{"formula": "V2LuLaO8", "sg": "I-4m2, No. 119", "xc": "LDA", "remark": "doubtful", "hole effective mass (harmonic mean over directions) [mₑ]": 1.514}